Calculated properties

ML WSSe (S side down) supported on W(110); r²SCAN+rVV10 with HSE06 band edges (remark: this method failed a lab check: a barrier's change between two contacts, against spectra); electron barrier 0.655 eV; hole barrier 1.275 eV
PtCoO₂ on top of diamond(110); r2SCAN meta-GGA; interface energy 3.17 J/m²